We ran TASK on an O vacancy with added H near the interface of amorphous SiO2 on amorphous InGaZnO4 (6.3 Å into the amorphous InGaZnO4 from interface 2) (remark: one site in one model; shallow levels aren't counted; the passivant doesn't stay bonded at the defect) and found that its equilibrium trap charge state with EF at Ev of a-InGaZnO4 is 3 e and its equilibrium defect charge in the n-type limit, EF = EC of amorphous InGaZnO4 is 1 e.
When an O vacancy with added NH near the interface of amorphous Al2O3 on amorphous InGaZnO4 (2.4 Å into the amorphous InGaZnO4 from interface 1) is calculated with r2SCAN (remark: one site in one model; shallow levels aren't counted), the equilibrium trap charge state with EF at Ev of a-InGaZnO4 is 1 e and the equilibrium defect charge in the n-type limit, EF = EC of amorphous InGaZnO4 is 0.00 e.